First-principles data

crystal  case  method  remark  shortest bond length Si-N [Å]  longest bond length Si-N [Å]  bond length Si-O (to the adsorbate) [Å]
amorphous Si3N4 with NH2 and NH surface densities of 4.3 and 4.3 nm⁻², respectively  surface Si atom (bonded to 3 N, and to O of the adsorbate; 2.3 Å below the adsorbate-free surface's top heavy atom) beside reacted O2 (split into O (on N) and O (on Si)), coverage 0.86 per nm²  r2SCAN+rVV10  one small patch, and a learned potential made the glass; the surface is metastable, as it has a lower form; other products may be lower  1.69  1.74  1.67